Computed values

We ran HSE06 on r²SCAN geometries on an In atom (bonded to 5 O; 2.72 Å from the defect) at interstitial H (charge -1; as H on metal; nearest metals In at 2.1 Å, In at 2.1 Å, Zn at 2.7 Å, Ga at 2.7 Å and In at 2.7 Å) in non-crystalline InGaZnO4 (remark: such values missed their lab check, which had only other elements; a learned potential made the glass; usually not the lowest form at this charge) and found that its ¹¹⁵In quadrupolar coupling constant C_Q is 159 MHz.